Simulation summary

Q: What does DFT-PBE give for the (11-20) surface of GaAlPSb (R3m) (8.2 Å film)?
A: The IP is 5.0 eV.